DFT results

Sr2ZnN2 (I4/mmm) by r2SCAN+rVV10 → crystal density 4.76 g cm⁻³, decomposition energy (negative if stable) -146 meV atom⁻¹, cohesive energy E_c 3.80 eV per atom